Calculated properties

## K3NbSeTe3 (space group R3m)
r2SCAN results
enthalpy of formation: -1.1 eV/atom

## Sc3Ir2In3 (space group P-62m)
mBEEF results
remark: doubtful: it includes the strain energy of another functional's geometry
enthalpy of formation: -0.7 eV/atom

## IrPd (space group P4/mmm)
PET-OMat-S (machine-learned potential) results
enthalpy of formation: 0.2 eV/atom

## Ca4Cu (space group Pm-3m)
MS2 results
enthalpy of formation: 0.0 eV/atom

## Pd3Ir3GeSi2 (space group P-6)
HSE06 results
remark: doubtful: it includes the strain energy of another functional's geometry
enthalpy of formation: -0.6 eV/atom

## MgNi2Si2 (space group I4/mmm)
TM results
enthalpy of formation: -0.4 eV/atom

## AgNi2VS4 (space group P-42m)
r2SCAN+rVV10 results
enthalpy of formation: -0.7 eV/atom

## HfTiInN (space group P-3m1)
r2SCAN+D3(BJ)-ATM results
enthalpy of formation: -1.2 eV/atom